DFT results

With LC-ωPBE-D3(BJ)/SMD//B3LYP-D4, we obtain for the aqueous cleavage of the Al-O bond of Al(OH)2(H2O)-OSi(OH)3 (a cluster model of a silicate of Al) by two HF (3 further explicit waters, etchant at 1 mol/L, its parts already together, a path on which the metal first binds the new group) (remark: this method missed its lab check; includes the metal's uptake of water; the metal may hold too few waters; forms with a further bridge, which can be much lower, were left out) a G(reactant complex) − G(separated reactants) at 25 °C of -36.6 kJ/mol and a Gibbs free energy of the first intermediate (bond intact, new non-water ligand on the metal) relative to the separated reactants at 25 °C of -68.2 kJ/mol.